Relaxed structures from a DFT study of the reaction BH3(g) → BH2* + H* (dissociative adsorption) at the two atoms of one dimer (bare Ge and bare Ge) on clean Si(001)-2×1

They can include metastable forms and reference structures, such as a clean host or a free molecule. Learned potentials proposed many of the starting structures, and made any amorphous part.

A slab (BGe2H35Si110), relaxed in r2SCAN+rVV10 with the first 64 atoms held:
148
Lattice="15.3748 0 0 0 15.3748 0 0 0 25" pbc="T T F"
H 1.922 0.789 6
H 5.766 0.789 6
H 9.609 0.789 6
H 13.453 0.789 6
H 1.922 3.055 6
H 5.766 3.055 6
H 9.609 3.055 6
H 13.453 3.055 6
H 1.922 4.633 6
H 5.766 4.633 6
H 9.609 4.633 6
H 13.453 4.633 6
H 1.922 6.899 6
H 5.766 6.899 6
H 9.609 6.899 6
H 13.453 6.899 6
H 1.922 8.476 6
H 5.766 8.476 6
H 9.609 8.476 6
H 13.453 8.476 6
H 1.922 10.742 6
H 5.766 10.742 6
H 9.609 10.742 6
H 13.453 10.742 6
H 1.922 12.32 6
H 5.766 12.32 6
H 9.609 12.32 6
H 13.453 12.32 6
H 1.922 14.586 6
H 5.766 14.586 6
H 9.609 14.586 6
H 13.453 14.586 6
Si 1.922 1.922 6.968
Si 5.766 1.922 6.968
Si 9.609 1.922 6.968
Si 13.453 1.922 6.968
Si 1.922 5.766 6.968
Si 5.766 5.766 6.968
Si 9.609 5.766 6.968
Si 13.453 5.766 6.968
Si 1.922 9.609 6.968
Si 5.766 9.609 6.968
Si 9.609 9.609 6.968
Si 13.453 9.609 6.968
Si 1.922 13.453 6.968
Si 5.766 13.453 6.968
Si 9.609 13.453 6.968
Si 13.453 13.453 6.968
Si 0 1.922 8.327
Si 3.844 1.922 8.327
Si 7.687 1.922 8.327
Si 11.531 1.922 8.327
Si 0 5.766 8.327
Si 3.844 5.766 8.327
Si 7.687 5.766 8.327
Si 11.531 5.766 8.327
Si 0 9.609 8.327
Si 3.844 9.609 8.327
Si 7.687 9.609 8.327
Si 11.531 9.609 8.327
Si 0 13.453 8.327
Si 3.844 13.453 8.327
Si 7.687 13.453 8.327
Si 11.531 13.453 8.327
Si 3.89 0 9.675
Si 7.645 0 9.676
Si 11.566 0 9.695
Si 15.34 0 9.692
Si 3.876 3.842 9.691
Si 7.646 3.84 9.687
Si 11.572 3.842 9.674
Si 15.329 3.843 9.673
Si 3.892 7.687 9.677
Si 7.657 7.687 9.681
Si 11.571 7.687 9.694
Si 15.336 7.687 9.698
Si 3.875 11.533 9.691
Si 7.646 11.535 9.687
Si 11.572 11.532 9.674
Si 15.329 11.532 9.673
Si 1.94 0 10.94
Si 9.591 0 10.948
Si 1.902 3.844 10.941
Si 9.616 3.837 10.932
Si 1.941 7.687 10.941
Si 1.902 11.531 10.941
Si 9.616 11.538 10.931
Si 9.607 7.687 10.956
Si 5.768 0 11.129
Si 5.762 3.837 11.15
Si 13.452 3.842 11.124
Si 5.776 7.687 11.128
Si 5.762 11.537 11.15
Si 13.452 11.532 11.124
Si 13.454 0 11.156
Si 13.45 7.687 11.169
Si 1.924 1.921 12.267
Si 9.613 1.924 12.272
Si 9.631 5.747 12.257
Si 1.923 5.766 12.268
Si 1.923 9.609 12.269
Si 9.631 9.627 12.257
Si 1.924 13.453 12.267
Si 9.613 13.45 12.273
Si 13.455 1.934 12.548
Si 5.762 5.769 12.542
Si 5.763 9.606 12.541
Si 13.456 13.441 12.548
Si 5.769 1.908 12.553
Si 13.448 5.742 12.558
Si 13.447 9.633 12.558
Si 5.769 13.466 12.553
Si 3.74 1.809 13.802
Si 7.797 1.797 13.812
Si 0.108 2.034 13.801
Si 11.432 2.03 13.805
Si 11.406 5.594 13.788
Si 0.106 5.652 13.803
Si 7.802 5.789 13.771
Si 3.739 5.877 13.803
Si 3.74 9.499 13.802
Si 7.803 9.585 13.77
Si 0.106 9.722 13.803
Si 11.406 9.781 13.788
Si 0.108 13.339 13.801
Si 11.432 13.345 13.805
Si 3.739 13.567 13.803
Si 7.795 13.577 13.812
Si 0.982 -0.001 14.533
Si 10.557 0 14.531
Si 2.866 3.843 14.536
Si 0.983 7.687 14.533
Si 2.866 11.533 14.536
Si 8.712 3.797 14.555
Si 8.711 11.578 14.555
Ge 10.764 7.688 14.75
Ge 8.27 7.687 15.155
Si 3.204 0.001 15.263
Si 8.335 0 15.271
Si 0.643 3.842 15.261
Si 10.928 3.819 15.293
Si 3.208 7.688 15.262
Si 0.643 11.531 15.262
Si 10.928 11.557 15.293
H 10.946 7.687 16.434
B 9.607 7.692 16.793
H 9.553 6.646 17.367
H 9.554 8.743 17.356
